We ran r2SCAN on HSE06 geometries on a substitutional platinum impurity at the gallium site (PtGa) in zinc-blende GaP (F-43m, No. 216) (charge -2, spin 1/2, about Cs symmetry, nucleus: P with 3 Ga at 2.31 to 2.32 Å and 1 Pt at 2.33 Å, 2.33 Å from the atom with the most spin) (remark: the isotropic part lacks core polarization) and found that its isotropic component of the phosphorus-31 hyperfine tensor is -8.01 MHz and its b(³¹P) (A∥ = a + 2b) is 5.07 MHz.